Simulation summary

- monoclinic CrMo3O12 (Pm): rev-vdW-DF2 hole effective mass mh* harmonically averaged over directions 1.781 m_e